First-principles data

According to DFT-PBE, AlAs₄Ga₂In (Pm) has an energy of mixing from InGaAs2 and AlGaAs2 in the P3m1 structure of 0.669 meV/atom. According to DFT (LDA), AlAs₆Ga₃In₂ (P31m) has an energy of mixing from InGaAs2 and AlGaAs2 in the P3m1 structure of -4.588 meV/atom. According to HSE06+D4, Al₂As₆Ga₃In (P31m) (remark: doubtful: it includes the strain energy of another functional's geometry) has an energy of mixing from InGaAs2 and AlGaAs2 in the P3m1 structure of -5.594 meV/atom.